Calculated properties

Formula; Space group; System; Theory; Remark; Substitution energy E_sub [eV]
Ti2HfCN2; P3m1; W substituting for Hf, 1 in 4; vdW-DF2; doubtful: it includes the strain energy of another functional's geometry; 2.64
ordered Hf0.5Zr0.5; P-6m2, #187; Mo_Zr, 1-in-18 replacement; PET-OMat-S (machine-learned potential); -; 1.10
ordered Ga1.5Al0.5O3; R3, #146; Ge_Al, 1-in-4 replacement; MACE-MPA-0+D3(BJ) (machine-learned potential); -; 3.90
A15 Zr3Sn; Pm-3n; Y substituting for Zr, 1 in 24; WC; doubtful: it includes the strain energy of another functional's geometry; 0.23
ordered CdSe0.75Te0.25; P3m1, #156; In_Cd (site 2 of 4), 1-in-16 replacement; GGA-PBEsol; -; 0.69
W2MoGe2Si4; Cm, #8; Ga_Si (next to 2 Ge, 3 Mo, 3 Si and 2 W), 1-in-12 replacement; optB88-vdW; doubtful: it includes the strain energy of another functional's geometry; 0.29
Mg2SnPCl3; P4/mmm; Sb substituting for Sn, 1 in 4; PET-MAD-S 1.6 (machine-learned potential); -; 1.42
Sc4Ir7Si6; Im-3m, #229; Hf_Sc, 1-in-8 replacement; r²SCAN; -; 0.17
Ge5Si9; R3m, #160; As_Ge (site 1 of 5), 1-in-15 replacement; r²SCAN; doubtful: it includes the strain energy of another functional's geometry; 0.71
ordered MgSe0.25Te0.75; P-4m2, #115; As_Se, 1-in-4 replacement; DFT-LDA; doubtful: it includes the strain energy of another functional's geometry; 2.67
HfZrTa2Te8; P2/m; Nb substituting for Ta (site 2 of 2), 1 in 4; GGA-PBE; doubtful: it includes the strain energy of another functional's geometry; -0.36
RuAl2; P4/mmm, #123; Sn_Al, 1-in-16 replacement; GGA-PBEsol; doubtful; 0.79